DFT results

a Si dangling bond (backed by three Si) near the interface of HfO2/SiO2 on Si(001), 0.4 Å into the Si from interface 1, the upper (001) face of Si against SiO2, total charge +1, reaction: Si-H → bare Si + H in a nearby bond by HISS (remark: one path at one site in one model; the products have a lower arrangement; the same calculation in HSE06 missed its lab check) => backward barrier 0.80 eV
α-quartz SiO₂(0001) with 9.7 OH per nm², all in geminal Si(OH)2 pairs, etch step (*O)2SiF2 + HCl(g) → (*O)SiClF2 + *OH (HCl breaking the Si-O back bond), 1.44 nm² slab cell by ωB97M-V//r2SCAN+rVV10 with a CCSD(T) cluster correction (remark: r2SCAN+rVV10 missed its lab check on barriers; a higher saddle may lie on the way; the saddle covers only a later part of the step; the saddle covers only part of the step) => barrier height for the reverse reaction 0.56 eV
Si(111), with one Cl on each top Si atom, etch step F(g) → F (on its neighbour Si), with the surface's Si-Si parted (the first reaction of F• near the Si-Si back bond of (*Si)2SiCl2; once the site has reacted with 1 Cl2), 1.15 nm² cell by r2SCAN+rVV10 (remark: this method missed its lab check on barriers; a barrierless path may exist; an adsorbed atom starts beneath the surface; another bond may react more easily; includes the strain of a crowded layer; its electronic state is in doubt; semilocal DFT tends to lower or remove radicals' barriers; the etchant has already bound at the start; the saddle covers only part of the step; the saddle may be that of another motion) => barrier height for the reverse reaction 1.20 eV
oxygen vacancy near the interface between amorphous Al₂O₃ and ZnO(11-20), 2.3 Å into the ZnO from interface 1, total charge +1, reaction: H in the O vacancy → the vacancy + H on a nearby anion by hybrid DFT (HSE06) (remark: one path at one site in one model; the products have a lower arrangement; not checked against measurements) => backward barrier 0.50 eV, reaction energy, ΔE 1.10 eV
near-interface V_O, a-Al₂O₃ on bixbyite In₂O₃(001), 2.4 Å into the bixbyite In2O3 from interface 1, total charge 0, reaction: the O vacancy + H2 → 2 H on its cations by hybrid DFT (HSE06) (remark: one path at one site in one model; the products have a lower arrangement; not checked against measurements) => backward barrier 1.35 eV, reaction energy, ΔE -0.92 eV
hydroxylated bixbyite Y₂O₃(111) with 3.1 bridging OH/nm², reaction O-H* + HfCl4 → O-HfCl3* + HCl (first ligand exchange), in-plane supercell area 1.94 nm² by rev-vdW-DF2//r2SCAN+rVV10 (remark: r2SCAN+rVV10 missed its lab check on barriers; a barrierless path may exist; a lower path may exist; other bonds change too; the saddle may be that of another motion) => backward barrier from the adsorbed products 0.10 eV, effective energy barrier including the desorption step (largest climb from any state to any later state) 1.74 eV
a Si dangling bond (backed by one Ge, one O and one Si) near the interface of HfO2/SiO2 on Si0.75Ge0.25(001) strained to Si, 0.6 Å into the Si0.75Ge0.25 from interface 1, the upper (001) face of Si0.75Ge0.25 against SiO2, total charge +1, reaction: Si-H + H on an anion → bare Si + H2 by hybrid DFT (HSE06) (remark: one path at one site in one model; this method missed its lab check) => backward barrier 0.25 eV
bare In0.5Ga0.5As(110), etch step *AsH2 + *AsH → *As + AsH3(g) (AsH3 forming from AsH2 and a neighbouring AsH; once the site has reacted with 3 HF), 1.46 nm² cell by HSE06-D3(BJ)//r2SCAN+rVV10 (remark: not checked against measurements; a higher saddle may lie on the way; the alloy is an ordered stand-in; the initial surface may have a lower form; the saddle covers only a later part of the step; the saddle covers only part of the step) => backward barrier from the adsorbed product state 0.21 eV
three-coordinated Si defect (2 × Si, 1 × O neighbors) near the interface of Si(001) with SiO₂, 1.2 Å into the Si from interface 1, total charge 0, reaction: Si• + H2O → Si-OH + H by DFT (r2SCAN) (remark: one path at one site in one model; the released atom ends up bonded, not free; an end point may not be fully relaxed; more than one step, with one saddle converged; not checked against measurements) => backward barrier 1.29 eV
host O atom near the interface of a-HfO₂ on a-In₃GaZn₂O₈, 3.4 Å into the amorphous HfO2 from interface 2, total charge +1, reaction: O-H → H on another O, sought towards the channel's middle by HISS (remark: one path at one site in one model; the products have a lower arrangement; not checked against measurements) => backward barrier 0.22 eV, reaction energy, ΔE 0.07 eV
aminated monoclinic HfO₂(001) surface carrying 3.8 μ-NH₂ and 3.8 μ-OH groups per nm², etch step *Hf + *OH + HF(g) + H2O(g) → *Hf-F + H2O(g) + H2O(g) (HF turning OH into H2O, with H2O as the proton's relay), 1.06 nm² slab cell by r2SCAN+rVV10 (remark: not checked against measurements; a barrierless path may exist; other bonds change too; the surface is metastable, as it has a lower form) => backward barrier from the adsorbed product state 0.82 eV, overall activation barrier including product desorption (maximum energy increase from any state to a subsequent one) 1.67 eV
bare WO₃(001) slab of the monoclinic polymorph, reaction SiMe3(NMe2) → SiMe3* + NMe2* (dissociative adsorption), in-plane supercell area 1.08 nm² by RPBE//r2SCAN+rVV10 (remark: r2SCAN+rVV10 missed its lab check on barriers; a structure isn't fully relaxed; the path was followed in a higher electronic state) => reverse activation barrier E_a(rev) 1.59 eV